SnBe₁₅Ge₁₆P₃₂ [#81] / HSE06 / E_form: -0.29 eV/atom